Computed values

Si4C3Ge [P-4m2], B substituting for C (site 2 of 2), 1 in 12 / GFN1-xTB (tight binding) / density of states within about 0.4 eV of the Fermi energy: 0.104 states/eV per atom
TaMoS4, neutral Ta vacancy (V_Ta) in a sheet, supercell size: 36 atoms / optB88-vdW / density of states within about 0.4 eV of the Fermi energy: 0.549 states/eV per atom